Calculated properties

Task: estimate the GGA-PBEsol result for Pb1 S2 Zn1 (space group Cm).
Answer: computed minimum direct band gap 1.484 eV